{"formula": "VPd2NiGe2", "sg": "P-4m2", "case": "(001) surface, 6.6 Å film", "xc": "DFT (PBEsol)", "net spin moment [μ_B/atom]": 0.34}
{"formula": "MnCo₂Ga₃", "sg": "#123", "xc": "hybrid DFT (HSE06)", "net spin moment [μ_B/atom]": 0.55}
{"formula": "Sc₄NbCo₅", "sg": "#123", "xc": "DFT (PBEsol)", "net spin moment [μ_B/atom]": 0.18}
{"formula": "Ga2MnWO8", "sg": "Cmmm", "case": "(010) surface, 10.0 Å film", "xc": "DFT (PBEsol)", "net spin moment [μ_B/atom]": 0.25}
{"formula": "EuZnSbF", "sg": "P4/nmm", "case": "(101) surface, 7.7 Å film", "xc": "hybrid DFT (HSE06)", "net spin moment [μ_B/atom]": 1.75}
{"formula": "CuSO₄", "sg": "#11", "case": "sheet, number of layers: 1", "xc": "HSE06+D3(BJ)", "remark": "not the ground state", "net spin moment [μ_B/atom]": 0.17}
{"formula": "Mn₃FeNi₂(110) slab", "sg": "#123", "case": "t_film = 4.0 Å", "xc": "DFT (r2SCAN)", "net spin moment [μ_B/atom]": 2.74}
{"formula": "TiVO₄", "case": "(110) film, ~14 Å slab cut parallel to the {112} planes of the tetragonal parent structure", "xc": "DFT (r2SCAN)", "net spin moment [μ_B/atom]": 0.17}
{"formula": "CoCu₃Al₅(100) slab", "sg": "#119", "case": "t_film = 6.0 Å", "xc": "DFT (PBEsol)", "net spin moment [μ_B/atom]": 0.00}
{"formula": "NiBi2F8", "sg": "C2/m", "case": "sheet, 2 layers", "xc": "r2SCAN+rVV10", "remark": "not the ground state", "net spin moment [μ_B/atom]": 0.18}
{"formula": "paramontroseite VO₂", "xc": "DFT (r2SCAN)", "net spin moment [μ_B/atom]": 0.33}
{"formula": "Rh₃Co₄", "sg": "#166", "xc": "r2SCAN+rVV10", "net spin moment [μ_B/atom]": 1.41}